[r2SCAN] Yb2WO6 (space group P2/c): ΔEf = -3.07 eV atom⁻¹
[r2SCAN] MgNiPtZn (space group I-4m2): total DOS at the Fermi energy calculated with SOC = 0.29 per eV per atom, cohesive energy including spin-orbit coupling = 3.71 eV atom⁻¹
[r2SCAN+U] Ca3MnO4 (space group C2/m): mean atomic spin moment of manganese including its induced spin density = 5 μ_B
[r2SCAN] La2GdSbO7 (space group Imma): closest Sb–O contact distance = 1.99 Å, closest Gd–O contact distance = 2.27 Å, closest La–O contact distance = 2.32 Å
[r2SCAN] Sc6Sn2P (space group P-62m): volumetric mass density = 4.55 g/cc
[r2SCAN] ZrTiMoPd (space group F-43m): D(EF) = 0.44 per eV per atom
[r2SCAN] ScMgNi (space group I4mm): unscreened free-electron (Drude) plasma energy = 4.73 eV, minimum principal-axis bare plasma energy ħω_p,min = 4.60 eV, first (lowest) plasmon energy = 12.47 eV, plasmonic quality factor −ε1/ε2 at 633 nm = 0.12, solar absorptance of an opaque sample = 42 %, daylight transmittance of a 10 nm film = 36 %
[r2SCAN+U] holmium chromate(V) (HoCrO4) (space group I41/a): Néel temperature excluding 4f moments = 6.9 K, mean-field ordering temperature excluding 4f moments = 9.5 K, θCW without 4f moments = 5.4 K, spin-wave bandwidth = 10 meV, highest magnon speed = 1.0 km s⁻¹, spin-wave velocity along the slowest direction = 0.81 km s⁻¹
[r2SCAN] VCoRuRh (space group Pmmm): highest spin moment in any atom-centred sphere = 1.48 μ_B
[r2SCAN+U] Li6CuB4O10 (space group P1): mean atomic spin moment of copper including its induced spin density = 1 μ_B
[r2SCAN+rVV10] La4SBr5 (space group C2/m): reflectivity at 450 nm = 18 %, reflectivity at 550 nm = 28 %, reflectivity at 633 nm = 39 %, reflectivity at 650 nm = 40 %
[r2SCAN] BaPd2AuP (space group P4/nmm): Re(ε) at 633 nm = 3.0, imaginary part of the dielectric function at 633 nm = 16
[r2SCAN] Zr2PtGa8 (space group P4/mmm): imaginary dielectric function ε2 (interband only) at 0.5 eV = 112, imaginary dielectric function ε2 (interband only) at 0.75 eV = 63, imaginary dielectric function ε2 (interband only) at 1 eV = 42, imaginary dielectric function ε2 (interband only) at 1.25 eV = 35, imaginary dielectric function ε2 (interband only) at 1.5 eV = 25, imaginary dielectric function ε2 (interband only) at 2 eV = 19
[r2SCAN] Pt6CuSn (space group P4/mmm): closest Pt–Cu contact distance = 2.73 Å, shortest Pt–Pt bond length = 2.73 Å, closest Pt–Sn contact distance = 2.79 Å
[r2SCAN] MoRh2B4 (space group Immm): stiffness matrix element C44 = 140 GPa, stiffness matrix element C55 = 177 GPa, stiffness matrix element C66 = 138 GPa
[r2SCAN+U] Co2(AsO4)Cl (space group P21/m): Pugh's ductility index (B/G) = 2.52, longitudinal wave velocity = 5.55 km s⁻¹, shear wave velocity = 2.83 km s⁻¹, average sound velocity = 3.17 km s⁻¹, ΘD = 391 K, glass limit of κ_lat = 1.1 W/(m·K)